Simulation summary

crystal, case, method, remark, result
C2H5 on Ru(0001), -, rev-vdW-DF2, this method missed its lab check, formation energy w.r.t. CH4(g) + H2(g) 0.74 eV
oxygen interstitial (O_i) in a-In-Ga-Zn-O with In:Ga:Zn = 1:4:1, "at a site where it rests at charge 0 as a peroxide ion, with O bonded to In at 2.17 Å, In at 2.23 Å, and O bonded to Ga at 1.93 Å, Ga at 2.02 Å, Fermi level at the conduction band minimum, against ½O2", DD-PBE0, "a learned potential made the glass; not checked against measurements, and a related check on crystals missed; one site in one model", energy of formation for charge state 0 0.95 eV; energy of formation for charge state -2 -2.26 eV
CH2CHCC adsorbed on Al-terminated Al3Ta(110), -, rev-vdW-DF2, this method missed its lab check, formation energy w.r.t. CH4(g) + H2(g) 5.02 eV
Sc(acac)2 adsorbed on Sc/Si-terminated ScSi(010) (axes c < a < b), acac: acetylacetonate, RPBE//rev-vdW-DF2, the same calculation in rev-vdW-DF2 missed its lab check; the program warned about an electronic state, "E_form using solid Sc and CH4, H2O and H2 gases as references 5.83 eV"
AlI2 adspecies on the Al termination of CuAl2(001) (theta phase), -, rev-vdW-DF2, this method missed its lab check, "formation energy with Al(s), HI(g) and H2(g) as reference states -3.30 eV"
SiBrCl on the Si-terminated (110) surface of Mo3Si, -, optB88-vdW//rev-vdW-DF2, the same calculation in rev-vdW-DF2 missed its lab check, ΔEf [HCl(g)/SiH4(g)/HBr(g)/H2(g) reference] -2.69 eV
Cl on O's site in amorphous In-Ga-Zn oxide (In:Ga:Zn = 2:1:1), "at an O site originally bonded to Ga at 1.83 Å, Ga at 1.84 Å, Zn at 2.03 Å, Fermi level at the conduction band minimum, against ½Cl2 and ½O2", HSE06 (relaxed in HSE06), a learned potential made the glass; not checked against measurements; one site in one model, energy of formation for charge state +1 2.16 eV; energy of formation for charge state -1 3.75 eV
Al(EtCp)I adsorbed on Al/Ni-terminated NiAl(110), -, optB88-vdW//rev-vdW-DF2, "the same calculation in rev-vdW-DF2 missed its lab check; some starts fell apart, so it may be short-lived", "E_form using solid Al and CH4, HI and H2 gases as references 4.01 eV"